Crystal; Symmetry; Case; Method; Result; measured
Cs₃SeS₄; #1; -; r2SCAN+rVV10; formation energy per atom -0.94 eV atom⁻¹; -
NaReN₂; #194; -; HSE06; "theoretical minimum direct energy gap 2.63 eV; theoretical band-gap energy (incl. SOC) 0.66 eV"; -
LuNiB4; I4/mmm; -; r2SCAN; formation energy per atom -0.60 eV atom⁻¹; -
wurtzite boron antimonide; -; -; r2SCAN; bulk modulus B_0 105 GPa; -
Li₃YIn₂S₆; #12; -; HSE06+D3; net magnetization 0.00 μ_B/atom; -
iron monoaluminide; #74; -; r2SCAN; "shear modulus of elasticity 78 GPa; Young's modulus of elasticity 198 GPa"; FeAl (B2, Pm-3m): Young's modulus 250 GPa (polycrystal, typical for 40-49 at.% Al)
NaVB₂O₆; #36; -; r2SCAN; "calculated density 2.11 g/cm^3; energy relative to competing phases 54 meV/atom; energy of cohesion 6.00 eV atom⁻¹"; -
BeZn₂Si₃As₆; #122; -; r2SCAN; V/N 20.6 Å³/atom; -
NbTe₂Se₂; #15; (010) face; r2SCAN+rVV10; electron work function 4.00 eV; -
ScIrO4; P21/c; (10-2) surface; r2SCAN; E_surf 1.45 J/m²; -
ilmenite-type zinc metagermanate; #148; -; HSE06; theoretical minimum direct energy gap 4.64 eV; -
LaMgGe; #63; (010) face; r2SCAN; E_surf 0.14 J/m²; -